First-principles data

We ran SevenNet-l3i5 (machine-learned potential) on Mn3NiF8 in P2/m and found that its lowest zone-center optical phonon frequency (negative if imaginary) is 61.56 cm^-1.

When CaCdAsI in #187 is calculated with DFT-PBE, the lowest zone-center optical phonon frequency (negative if imaginary) is -59.00 cm^-1.

When Sc₂GaAlO₆ in #8 is calculated with SevenNet-0 (machine-learned potential), the lowest zone-center optical phonon frequency (negative if imaginary) is 97.75 cm^-1.

When Ga₂AlPAs₂ in #156 ((112̄0) in-plane biaxial strain of +0.75%) is calculated with DFT-PBEsol, the lowest zone-center optical phonon frequency (negative if imaginary) is 55.93 cm^-1.

We ran DFT-PBE on PbTiO₂Se in #123 (with the lattice vectors of PbTiO₂S) and found that its lowest zone-center optical phonon frequency (negative if imaginary) is -299.8 cm^-1.

We ran PET-OMat-S+D3(BJ) (machine-learned potential) on BaMg2PAs in P4mm and found that its lowest zone-center optical phonon frequency (negative if imaginary) is 75.53 cm^-1.

We ran SevenNet-0 (machine-learned potential) on HfZrO₄ in #115 ((001) in-plane biaxial strain of +0.5%) and found that its lowest zone-center optical phonon frequency (negative if imaginary) is 21.68 cm^-1.

We ran PBE+D3(BJ) on RbBiO2 in R-3m and found that its lowest zone-center optical phonon frequency (negative if imaginary) is 38.02 cm^-1.

We ran Stillinger-Weber (force field) on Cd₃Hg₃Zn₂Se₈ in #35 ((001) in-plane biaxial strain of +0.8%) and found that its lowest zone-center optical phonon frequency (negative if imaginary) is 52.45 cm^-1.

When PdNi in #187 is calculated with PET-OMat-S (machine-learned potential), the lowest zone-center optical phonon frequency (negative if imaginary) is 112.8 cm^-1.

We ran r2SCAN+rVV10 on InGaSeTe in #164 (+2% equibiaxial strain in (0001), other strain components zero) and found that its lowest zone-center optical phonon frequency (negative if imaginary) is 22.51 cm^-1.

We ran PET-OMat-S (machine-learned potential) on La₂O₂Se in #164 ((0001) in-plane biaxial strain of -1%) and found that its lowest zone-center optical phonon frequency (negative if imaginary) is 98.26 cm^-1.

When MoP in #187 (-3% equibiaxial strain in (101̄0), other strain components zero) is calculated with vdW-DF-cx, the lowest zone-center optical phonon frequency (negative if imaginary) is 450.2 cm^-1.

We ran DFT-PBEsol on InGaN₂ in #26 and found that its lowest zone-center optical phonon frequency (negative if imaginary) is 87.91 cm^-1.

When InAlPAs in #156 is calculated with PET-MAD-S 1.6 (machine-learned potential), the lowest zone-center optical phonon frequency (negative if imaginary) is 64.56 cm^-1.

When TaTiN₂ in #174 is calculated with PET-OMat-S (machine-learned potential), the lowest zone-center optical phonon frequency (negative if imaginary) is 149.6 cm^-1.

We ran PET-OMat-S (machine-learned potential) on TiMo3Fe8 in P3m1 and found that its lowest zone-center optical phonon frequency (negative if imaginary) is 97.95 cm^-1.

When 3R-MoSSe in R3m (-1% uniaxial strain along [11-20]) is calculated with PBE+D3(BJ), the lowest zone-center optical phonon frequency (negative if imaginary) is 206.1 cm^-1, the average high-frequency dielectric constant is 14.03 and the static refractive index n(0) averaged over directions is 3.745.

When BiCrO₃ in #155 (uniaxial strain ε = -1% along [0001]) is calculated with DFT-PBEsol, the lowest zone-center optical phonon frequency (negative if imaginary) is 80.64 cm^-1.

When Mg3SbBi in P3m1 (-1.6% biaxial strain in the (0001) plane) is calculated with DFT (r2SCAN), the lowest zone-center optical phonon frequency (negative if imaginary) is 69.74 cm^-1.

When fluorite-type CoSi2 in Fm-3m (+2% uniaxial strain along [111]) is calculated with SevenNet-0 (machine-learned potential), the lowest zone-center optical phonon frequency (negative if imaginary) is 217.0 cm^-1.

We ran DFT-PBEsol on 3R-CaSi₂ and found that its lowest zone-center optical phonon frequency (negative if imaginary) is 169.0 cm^-1.

We ran DFT-PBEsol on TiNb2MoN4 in P3m1 and found that its lowest zone-center optical phonon frequency (negative if imaginary) is 140.2 cm^-1.

We ran DFT-PBE on ScAlGaN₃ in #15 and found that its lowest zone-center optical phonon frequency (negative if imaginary) is 130.1 cm^-1 and its average high-frequency dielectric constant is 7.934.

We ran PET-OMat-S (machine-learned potential) on wurtzite CdO ((112̄0) in-plane biaxial strain of +2%) and found that its lowest zone-center optical phonon frequency (negative if imaginary) is 55.00 cm^-1.

We ran DFT (LDA) on InAl₃Sb₄ in #160 and found that its lowest zone-center optical phonon frequency (negative if imaginary) is 32.62 cm^-1.

When PdNi₃Si₄ in #6 is calculated with SevenNet-l3i5 (machine-learned potential), the lowest zone-center optical phonon frequency (negative if imaginary) is 104.6 cm^-1.

We ran MACE-MPA-0 (machine-learned potential) on PtAl7 in Pmmm and found that its lowest zone-center optical phonon frequency (negative if imaginary) is 57.56 cm^-1.

When Mg₃SSe₂ in #187 is calculated with DFT-PBE, the lowest zone-center optical phonon frequency (negative if imaginary) is -52.45 cm^-1.

When antiperovskite Sc₃BIn in #221 is calculated with BLYP, the lowest zone-center optical phonon frequency (negative if imaginary) is 108.7 cm^-1.

We ran DFT-PBE on 3R-AgAlO₂ and found that its lowest zone-center optical phonon frequency (negative if imaginary) is 97.48 cm^-1.

We ran PET-OMAD-S+D3(BJ) (machine-learned potential) on beta-InSe in P63/mmc (-3% biaxial strain in the (0001) plane) and found that its lowest zone-center optical phonon frequency (negative if imaginary) is 17.66 cm^-1.